Simulation summary

Task: estimate the LDA on r2SCAN+rVV10 geometries result for a free-standing (001) film of 6 cation layers cut from monoclinic (P21/c) ZrO2 (2×1 cell, bare, doped with 2 N for O and 1 O vacancy per 54 Å² cell, dopants in the second cation layer) (remark: not checked against measurements; includes a move of the O vacancy to the surface).
Answer: E_sol (NH3 in, H2O out) 2.852 eV per N and change in vacuum-level offset upon doping (face nearer the dopants minus far face) -1.14 eV